First-principles data

r2SCAN-D4//ωB97X-D3(BJ) run on reactant complex of the gas-phase oxidative addition Ir(C2H4)Cp + CH3OH → IrH(C2H4)(CH3O)Cp, multiplicity = 1 (remark: not checked against measurements) finished: enthalpy at 298 K relative to the separated reactants = -69.2 kJ/mol